Calculated properties

formula, symmetry, system, functional, result
triclinic CuAgIn2Se2Te2, "P1, #1", "+2.25% shear, axes [010] and [100]", r²SCAN, calculated smallest direct gap 0.279 eV
Zr2TaNbGe2, Immm, +3% biaxial strain in the (001) plane, HISS, calculated band gap 0.0 eV